Simulation summary

According to PBEsol on HSE06 bands + spin-orbit coupling, GeS2 (germanium(IV) sulfide) (space group I-42d) (+1.2% uniaxial strain along [110]) has a direction-averaged μe at room temperature of 15.38 cm2/V·s, a longitudinal electron mobility (parallel to stress, 300 K) of 12.96 cm2/V·s, an average electron mobility perpendicular to the stress at room temperature of 16.58 cm2/V·s, an isotropically averaged hole mobility (T = 300 K) of 33.53 cm2/V·s, a 300 K mobility of holes in the loading direction of 28.79 cm2/V·s and an average hole mobility perpendicular to the stress at room temperature of 35.90 cm2/V·s.